Computed values

- Pt2Mo3Ta3 (space group R32): EAM (force field) K_0 231 GPa